Computed values

| formula | system | method | remark | ΔΔE_ads vs. clean surface (positive = weaker binding) [eV] |
|---|---|---|---|---|
| H₂ on C₆H₆-precovered Mo(110) (2.3 C₆H₆/nm²) | surface cell area 1.75 nm² | r²SCAN+rVV10//rev-vdW-DF2 | the same calculation in rev-vdW-DF2 missed its lab check on clean surfaces; it may split as it lands; the clean surface's cell may differ in width | -0.03 |